Calculated properties

α-quartz SiO$_{2}$(0001) surface at a geminal hydroxyl coverage of 9.7 nm⁻², surface O atom (bonded to H, and to F of the adsorbate; donating an H bond to O; 1.6 Å above the adsorbate-free surface's top heavy atom) beside reacted F2 (split into FHO (with OH from the slab, with no bond to the surface) and F (on Si)), coverage 0.70 per nm²
functional: r2SCAN ΔSCF on r2SCAN+rVV10 geometries
remark: its lab check passed, but had no case like this; other products may be lower; less sure, as electrons probably drifted into a level that the hole pulls down
core-level O 1s binding energy (from the vacuum level of the adsorbate-free surface, calibrated to one measured line): 540.40 eV
core-level O 1s binding-energy shift (relative to the substrate's own line): 2.39 eV
final-state (screening) part of the O 1s shift (relative to the substrate's own line): 0.20 eV